| Compound | Space group | Case | Method | Result |
|---|---|---|---|---|
| tetragonal YPdAl5 | P4/mmm, #123 | -1% [100] uniaxial strain | r²SCAN | lattice constant c 6.894 Å; volumetric mass density 4.332 g/cc; mean nearest-neighbor separation 2.668 Å; shortest Y–neighbor distance in the first coordination shell 2.965 Å; longest Y–neighbour distance in the first coordination sphere 3.030 Å; average lateral strain 0.157 % |
| InAu2Sb | P4/mmm | +0.5% uniaxial strain along [100] | r²SCAN | lattice constant c 5.721 Å; volumetric mass density 11.36 g/cc; mean nearest-neighbor separation 2.838 Å; shortest Au–neighbor distance in the first coordination shell 2.838 Å; longest Au–neighbour distance in the first coordination sphere 2.861 Å; average lateral strain -0.209 % |